Calculated properties

We ran r2SCAN, without spin-orbit coupling, over all directions on SrSe2 (P63/mmc) and found that its effective mass of electrons is 0.75 m0.
When Be4VS5 (P3m1) (temperature: 300, grain: 20) is calculated with Boltzmann equation in r2SCAN+rVV10 (remark: without scattering by spins), the κ_l,avg (300 K, phonon BTE, r2SCAN) is 18.69 W/m·K, the lowest principal lattice thermal conductivity at 300 K from the phonon Boltzmann equation with r2SCAN force constants is 6.22 W/m·K, the κ_ph anisotropy ratio (max/min, 300 K, r2SCAN-BTE) is 4.01 and the direction-averaged lattice thermal conductivity κ_L for 20 nm grains at 300 K from dispersion-corrected r2SCAN is 7.3 W/m·K.
We ran DFT-r2SCAN on LaYNi4As4 (P4/mmm) and found that its photon-energy span of the hyperbolic band is 0.00 eV, its CIE 1976 a,b chroma is 7, its lightness L* is 73, its a* (CIE 1976 L*a*b*) is 6, its yellowness (b*) is 5 and its minimum plasma frequency over polarization directions is 4.11 eV.
We ran r2SCAN+rVV10 on NaHg2GaPo4 (I-42m) and found that its ΔH_f is -0.22 eV per atom.
We ran DFT-HSE06 on Pb4Sn2TaAsO13 (Pc) and found that its calculated E_g is 2.40 eV.
When YScSe2 (R-3m) is calculated with DFT-r2SCAN, the magnetic moment per atom is 0.00 μB/atom.
When the (2-10) surface of Cs3(P2O2F10)(PF6) (P-1) is calculated with r2SCAN+rVV10, the surface energy per unit area is 0.23 J m-2.
We ran strained cells' stresses (r2SCAN) on Te8S (C2) (temperature: 600, bands: hse06, carriers: holes, doping: 19) and found that its P-wave modulus M as provided to AMSET is 29 GPa.
We ran r2SCAN+U on NiAu3O6 (C2/c) and found that its calculated E_g is 0.77 eV.
We ran DFT-r2SCAN on orthorhombic Ca2Sn and found that its magnetic moment per atom is 0.00 μB/atom.
When TaW2Si6 (C222) is calculated with DFT-r2SCAN, the magnetic moment per atom is 0.00 μB/atom.
We ran DFT-r2SCAN on the (101) face of Pb2ThS4 (I-42d) and found that its surface energy per unit area is 0.33 J m-2.
We ran r2SCAN+U on CsHf2V3O12 (R-3c) and found that its rigidity modulus is 39 GPa and its Young's modulus of elasticity is 102 GPa.
When Rb3K3NaMg7H8F13 (Pmm2) is calculated with DFT-r2SCAN, the mean atomic volume is 12.9 Å³/atom.
We ran DFT-HSE06 on cubic Y2O3 (Ia-3) (temperature: 300) and found that its c-axis lattice thermal conductivity at 300 K from the Boltzmann transport equation with HSE06 is 12.93 W/m·K. As measured, Y2O3 (Ia-3) has a thermal conductivity of 13.5 W/(m K) (cubic, single crystal, 300 K).
When Ba2Bi3 (I-43d) is calculated with r2SCAN, for the best-conducting or the mean polarisation (remark: above a zero of ε1 at 0.79 eV that is too damped to count), the lowest plasmon energy for the most conductive or the average polarisation is 9.22 eV.
When rutile TiO2 is calculated with r2SCAN with the gap of HSE06, with independent particles, the extinction coefficient k of the film at 532 nm is 0.00 and the film refractive index at 532 nm is 2.58.
When Ba3Lu2Y2O9 (R3) is calculated with DFT-r2SCAN, the rigidity modulus is 52 GPa and the Young's modulus of elasticity is 135 GPa.
When FeCrF6 (R-3) is calculated with r2SCAN+U, the magnetic moment per atom is 0.25 μB/atom.
When Sc2O2S (P-3m1) (temperature: 300, grain: 20) is calculated with DFT-HSE06, the c-axis lattice thermal conductivity at 300 K from the Boltzmann transport equation with HSE06 is 10.94 W/m·K.
We ran DFT-PBEsol on the (11-24) face of NiAs-type MgTe and found that its E_vac − E_VBM is 5.04 eV.
We ran r2SCAN+rVV10 on ZrI3 (Pmmn) and found that its rigidity modulus is 10 GPa and its Young's modulus of elasticity is 24 GPa.
When ThIrSb (F-43m) (temperature: 300) is calculated with derived from AMSET without the carriers' screening of phonons (r2SCAN's bands fitted to HSE06's, with spin-orbit coupling), and from the phonons' Boltzmann equation (r2SCAN), the ZT_max (p-type, T = 900 K, κ_ph scaled from 300 K) is 3.38.
We ran DFT-HSE06 on Mg6ZrS8 (Cmmm) and found that its calculated E_g is 2.92 eV.
When Sr2C12HF (P-6m2) (spin-orbit: if heavy) is calculated with DFT-r2SCAN, the ρ_ph(300 K) along the most conductive axis is 6.11 micro-ohm cm, the ρ_max/ρ_min over crystal directions is 36.24, the phonon contribution to the resistivity at 77 K from Ziman's formula with the r2SCAN functional and any spin-orbit coupling (SOC) correction is 1.19 micro-ohm cm, the phonon-limited TCR at 300 K (r2SCAN, including any SOC correction) is 0.560 % per K, the τ_Drude (300 K, r2SCAN, SOC-corrected where applicable) is 24.6 fs and the Drude plasma frequency from r2SCAN, SOC-corrected where applicable is 4.69 eV.
When La2Zn17 (R-3m) is calculated with DFT-r2SCAN, the mean imaginary relative permittivity ε″ due to interband transitions in the 800–2500 nm range is 50.6, the volume-normalized absorption cross-section of a small spherical particle in water, averaged over λ = 700–1350 nm is 3.5 μm² per μm³ and the volume-normalized absorption cross-section of a small spherical particle in water, averaged over λ = 400–700 nm is 9.9 μm² per μm³.
When Ta2VB3O12 (I41/amd) is calculated with DFT-r2SCAN, the calculated E_g is 1.34 eV.
We ran DFT-r2SCAN on Nb6CuCd (Pm-3) and found that its magnetic moment per atom is 0.00 μB/atom.
We ran DFT-r2SCAN on the (101) face of Cs5SiBiAs2 (Pnma) and found that its surface energy per unit area is 0.21 J m-2.
When 9R Li (R-3m) is calculated with DFT-r2SCAN, the magnetic moment per atom is 0.00 μB/atom.
When the (001) surface of Zn2SnP2Te (I-4m2) is calculated with r2SCAN+rVV10, the surface energy per unit area is 0.75 J m-2.
When LaZnGeH (P3m1) (temperature: 300) is calculated with DFT-HSE06, the c-axis lattice thermal conductivity at 300 K from the Boltzmann transport equation with HSE06 is 6.35 W/m·K.